Calculated properties

Formula, Case, Theory, Remark, Quadrupole coupling C_Q of ⁶⁷Zn [MHz]
"InGaZnO4 (amorphous, low density, 5.24 g/cm³)", "Zn atom (bonded to 4 O; 2.59 Å from the defect) at interstitial H (charge +1; as a hydroxyl; nearest metals In at 2.6 Å, Zn at 2.6 Å, Ga at 2.7 Å, In at 2.8 Å and Zn at 2.8 Å)", LAK on r2SCAN geometries, such values missed their lab check; a learned potential made the glass, 29.4